{"compound": "amorphous HfO2 with 6.7×10¹⁴ OH/cm²", "system": "reaction C6H6N* + H2 → aniline + H* at a full inhibitor layer of aniline (bound by aniline + OH* → C6H6N* + H2O; 4.2 per nm²), slab cell with a surface area of 1.19 nm²", "method": "r2SCAN+rVV10", "remark": "one patch of a glass that a learned potential made", "H-Hf distance of the bond formed in the reaction, in the product geometry [Å]": 1.91}